Simulation summary

- gaseous MoO(Me-amd)⁺, singlet, cation of: (N,N'-dimethylacetamidinato)oxomolybdenum: ωB97M-V//ωB97X-D3(BJ) E(triplet) − E(singlet) 0.19 eV
- gaseous Ta(O)H2⁻, singlet, anion of: dihydridooxotantalum: ωB97M-V//ωB97X-D3(BJ) (remark: a ground state's spin is unsure; spin-contaminated) E(triplet) − E(singlet) 0.01 eV
- gaseous RuHCl3, name: trichlorohydridoruthenium: PBE0-D3(BJ)//ωB97X-D3(BJ) (remark: a ground state's spin is unsure) E(triplet) − E(singlet) -0.02 eV
- gaseous NF2⁻, singlet, anion of: nitrogen difluoride: ωB97M-V//ωB97X-D3(BJ) E(triplet) − E(singlet) 0.43 eV
- gaseous IrFCl3⁺, singlet, cation of: trichlorofluoroiridium: r2SCAN-D4//ωB97X-D3(BJ) E(triplet) − E(singlet) 0.21 eV
- gaseous Hf(NMe2)⁺, singlet, cation of: (dimethylamido)hafnium: PBE0-D3(BJ)//ωB97X-D3(BJ) E(triplet) − E(singlet) 0.33 eV
- gaseous RuOF2, name: difluorooxoruthenium: PBE0-D3(BJ)//ωB97X-D3(BJ) E(triplet) − E(singlet) 0.01 eV
- gaseous RuEt(CO)⁻, singlet, anion of: carbonyl(ethyl)ruthenium: ωB97M-V//ωB97X-D3(BJ) (remark: a ground state's spin is unsure) E(triplet) − E(singlet) 0.00 eV
- gaseous Pd(acac)⁻, singlet, anion of: (acetylacetonato)palladium: B2GP-PLYP-D3(BJ)//ωB97X-D3(BJ) E(triplet) − E(singlet) 0.46 eV
- gaseous RhCp(PF3), name: (cyclopentadienyl)(trifluorophosphine)rhodium: r2SCAN-D4//ωB97X-D3(BJ) (remark: a ground state's spin is unsure) E(triplet) − E(singlet) -0.07 eV
- gaseous Rh(cod)⁻, singlet, anion of: (1,5-cyclooctadiene)rhodium: ωB97M-V//ωB97X-D3(BJ) (remark: a ground state's spin is unsure) E(triplet) − E(singlet) 0.01 eV
- gaseous RuCl3(OH), name: trichloro(hydroxo)ruthenium: r2SCAN-D4//ωB97X-D3(BJ) E(triplet) − E(singlet) 0.18 eV, electronic energy of the quintet relative to the singlet 0.03 eV
- gaseous Ru(CO)2(PF3), name: dicarbonyl(trifluorophosphine)ruthenium: ωB97M-V//ωB97X-D3(BJ) E(triplet) − E(singlet) 0.29 eV
- gaseous LaCl2⁻, singlet, anion of: lanthanum dichloride: r2SCAN-D4//ωB97X-D3(BJ) E(triplet) − E(singlet) 0.14 eV
- gaseous Rh(EtCp)(C2H4), name: (ethylcyclopentadienyl)(ethylene)rhodium: ωB97M-V//ωB97X-D3(BJ) E(triplet) − E(singlet) 0.39 eV
- gaseous CrOBr3⁺, singlet, cation of: tribromooxochromium: PBE0-D3(BJ)//ωB97X-D3(BJ) (remark: a ground state's spin is unsure) E(triplet) − E(singlet) 0.52 eV
- gaseous Sb(SiH3)2⁺, singlet, cation of: bis(silyl)antimony: B2GP-PLYP-D3(BJ)//ωB97X-D3(BJ) E(triplet) − E(singlet) 0.18 eV
- gaseous Zr(OEt)2, name: diethoxozirconium: ωB97M-V//ωB97X-D3(BJ) (remark: a ground state's spin is unsure; spin-contaminated) E(triplet) − E(singlet) 0.13 eV
- gaseous WF3⁺, singlet, cation of: tungsten trifluoride: r2SCAN-D4//ωB97X-D3(BJ) (remark: a ground state's spin is unsure) E(triplet) − E(singlet) 0.00 eV
- gaseous Y(MeCp), name: (methylcyclopentadienyl)yttrium: r2SCAN-D4//ωB97X-D3(BJ) (remark: a ground state's spin is unsure) E(triplet) − E(singlet) -0.20 eV
- gaseous Rh(OH)3, name: trihydroxorhodium: ωB97M-V//ωB97X-D3(BJ) E(triplet) − E(singlet) 0.45 eV
- gaseous Ir(NH2)2⁻, singlet, anion of: diamidoiridium: PBE0-D3(BJ)//ωB97X-D3(BJ) E(triplet) − E(singlet) 0.35 eV
- gaseous Rh(CO)(CNMe)⁺, singlet, cation of: carbonyl(methyl isocyanide)rhodium: ωB97M-V//ωB97X-D3(BJ) (remark: a ground state's spin is unsure) E(triplet) − E(singlet) -0.06 eV
- gaseous W(CO)2(N2), name: dicarbonyl(dinitrogen)tungsten: B2GP-PLYP-D3(BJ)//ωB97X-D3(BJ) E(triplet) − E(singlet) 0.57 eV
- gaseous Ta(NtBu)H, name: (tert-butylimido)hydridotantalum: ωB97M-V//ωB97X-D3(BJ) (remark: a ground state's spin is unsure; spin-contaminated; lacks the spin-orbit correction) E(triplet) − E(singlet) 0.06 eV
- gaseous PdF3⁺, singlet, cation of: palladium trifluoride: ωB97M-V//ωB97X-D3(BJ) (remark: a ground state's spin is unsure) E(triplet) − E(singlet) 0.02 eV
- gaseous ZrOCl⁻, singlet, anion of: chlorooxozirconium: ωB97M-V//ωB97X-D3(BJ) (remark: spin-contaminated) E(triplet) − E(singlet) 0.30 eV
- gaseous MoCl5(NHMe2)⁺, singlet, cation of: pentachloro(dimethylamine)molybdenum: B2GP-PLYP-D3(BJ)//ωB97X-D3(BJ) (remark: a ground state's spin is unsure) E(triplet) − E(singlet) 0.79 eV
- gaseous IrO2F, name: fluorodioxoiridium: r2SCAN-D4//ωB97X-D3(BJ) E(triplet) − E(singlet) 0.20 eV
- gaseous RhCl2Br, name: bromodichlororhodium: ωB97M-V//ωB97X-D3(BJ) (remark: a ground state's spin is unsure) E(triplet) − E(singlet) 0.02 eV, electronic energy of the quintet relative to the singlet 0.40 eV
- gaseous NbO(OH)2⁻, singlet, anion of: dihydroxooxoniobium: r2SCAN-D4//ωB97X-D3(BJ) E(triplet) − E(singlet) 0.30 eV
- gaseous RuOI2, name: diiodooxoruthenium: ωB97M-V//ωB97X-D3(BJ) (remark: a ground state's spin is unsure) E(triplet) − E(singlet) 0.17 eV